Calculated properties

Mg2SbN [P63/mmc]; r2SCAN+rVV10, for the best-conducting or the mean polarisation (remark: above a zero of ε1 at 3.35 eV that is too damped to count); energy of the first plasmon for the polarisation of highest conductivity or averaged over polarisations: 16.80 eV
SnTl2Ca [P4/mmm]; r2SCAN, for the best-conducting or the mean polarisation; energy of the first plasmon for the polarisation of highest conductivity or averaged over polarisations: 11.21 eV
SrBa2O2 [P-3m1]; r2SCAN, for the best-conducting or the mean polarisation; energy of the first plasmon for the polarisation of highest conductivity or averaged over polarisations: 2.28 eV
NiTe (nickel(II) telluride) [F-43m]; r2SCAN+rVV10, for the best-conducting or the mean polarisation; energy of the first plasmon for the polarisation of highest conductivity or averaged over polarisations: 3.06 eV
AgPtCa2 [Fm-3m]; r2SCAN, for the best-conducting or the mean polarisation (remark: above a zero of ε1 at 4.45 eV that is too damped to count); energy of the first plasmon for the polarisation of highest conductivity or averaged over polarisations: 10.00 eV
PtCa3Sr [Amm2]; r2SCAN, for the best-conducting or the mean polarisation (remark: above a zero of ε1 at 3.45 eV that is too damped to count); energy of the first plasmon for the polarisation of highest conductivity or averaged over polarisations: 9.60 eV
AcTe2 [P4/nmm], wavelength: 633, thickness: 10; r2SCAN, for the best-conducting or the mean polarisation; energy of the first plasmon for the polarisation of highest conductivity or averaged over polarisations: 2.02 eV
CsAu (cesium auride) [P6_3/mmc]; r2SCAN+rVV10, for the best-conducting or the mean polarisation; energy of the first plasmon for the polarisation of highest conductivity or averaged over polarisations: 5.70 eV